Computed values

1. Cl2PRh, substitutional As on the P site (As_P) in a sheet, 1-in-9 replacement: PBEsol (remark: doubtful) electron affinity χ 5.0 eV
2. Ba2MgAg7 (P-4m2): r²SCAN unit-cell parameter a 4.600 Å, c-axis lattice parameter 11.89 Å
3. S2Sc3 (No. 167): PBEsol N(E) within ~0.2 eV of EF 0.772 states/eV per atom, Hill shear modulus 36.00 GPa, VRH Young's modulus 95.79 GPa, single-crystal elastic constant C11 142.5 GPa, single-crystal elastic constant C12 70.00 GPa, single-crystal elastic constant C13 68.18 GPa
4. HLi3O4Te (No. 11), neutral Te vacancy (V_Te), supercell size: 36 atoms: PBEsol+SOC total spin magnetic moment of the cell 2 μ_B, maximum spin magnetic moment on a single atom 0.719 μ_B, largest orbital moment magnitude on any atom 0.010 μ_B
5. Sr3CaZn2 (P4mm): PBEsol lowest optical-branch frequency at the BZ center (negative for an imaginary mode) 38.82 cm-1
6. CsK2Sb (Fm-3m), (110) surface, 12.1 Å film: HSE06 surface energy σ 0.3 J m⁻²
7. RbSe3 (No. 2): r²SCAN electron band mass 1.12 m0
8. CuTi3 (No. 123), neutral Ti vacancy (V_Ti) (next to 4 Cu and 8 Ti), supercell size: 32 atoms: r²SCAN (remark: doubtful: the average over energy may be far from the value at the Fermi level itself, and can even change the other way) N(E) within ~0.4 eV of EF 0.973 states/eV per atom
9. RuCuAl2 (Fm-3m), (110) surface, 4.2 Å film: BEEF-vdW N(E) within ~0.2 eV of EF 0.552 states/eV per atom
10. (0 0 1)-oriented GaNbO4 surface (No. 13), thickness t = 7.4 Å: HISS+SOC computed electronic band gap 5.0 eV
11. (0 1 0)-oriented C6MoTi5 surface (No. 12), thickness t = 4.6 Å: PBEsol workfunction 3.9 eV
12. (1 0 0)-oriented AgMgRbTe2 surface (No. 119), thickness t = 11.2 Å: HSE06 avg. NN distance rNN 2.942 Å, film thickness (nucleus to nucleus) 9.780 Å, shortest interatomic distance 2.680 Å